Computed values

formula, functional, remark, barrier height ΦBn [eV], barrier height ΦBp [eV]
Pd2B(110)/CuRhO2(10-14) interface, r2SCAN+rVV10 with HSE06 band edges, this method failed a lab check: a barrier's change between two metals on one substrate, 1.36, 0.93
WSe2 monolayer in contact with ZrC(100), r2SCAN+rVV10 with HSE06 band edges, "this method failed a lab check: a barrier's change between two contacts, against spectra", 0.568, 1.181
monolayer SnSe2 on NiSi2(111), r2SCAN+rVV10 with HSE06 band edges, "this method failed a lab check: a barrier's change between two contacts, against spectra", -0.045, 1.48
CuAl2–AlN(10-10) interface, r2SCAN with HSE06 band edges, this method failed its lab check, 2.61, 3.00
LaRh(010)/hexagonal BN(0001) interface, r2SCAN+rVV10 with HSE06 band edges, this method failed a lab check: a barrier's change between two metals on one substrate, 0.84, 4.67
HfN(100)/KTbS2(10-11) interface, r2SCAN+rVV10 with HSE06 band edges, this method failed a lab check: a barrier's change between two metals on one substrate; 4f levels left out, 0.28, 2.86
V2C–GaP(110) interface, r2SCAN with HSE06 band edges, this method failed its lab check, 1.15, 1.08
P6/mmm YCo5(0001) on R-3 MgTiO3(0001), r2SCAN+rVV10 with HSE06 band edges, this method failed a lab check: a barrier's change between two metals on one substrate, 1.08, 4.19